- Si–N bond cleavage in the silicon nitride cluster model SiF3-N(SiH3)2 by two HF molecules in aqueous solution, with 3 extra water molecules treated explicitly, 1 mol L⁻¹ preassembled etchant, via an associative pathway: PBE0-D3(BJ)/SMD//B3LYP-D4 (remark: this method missed its lab check) ΔGRC relative to isolated reactants (T = 25 °C) 31.0 kJ/mol, G(TS1) − ΣG(isolated reactants) at 25 °C (Si–F bond formation and 2 H transfers) 44.0 kJ/mol, ΔG(INT1, adduct) at 25 °C relative to separated reactants 12.4 kJ/mol, ΔG(separated reactants → TS2) at 25 °C (H transfer) 24.9 kJ/mol, relative Gibbs energy of the adduct INT2 (25 °C, separated reactants as zero) 15.8 kJ/mol, ΔG(TS3, Si–O formation) vs. separated reactants at 25 °C 28.7 kJ/mol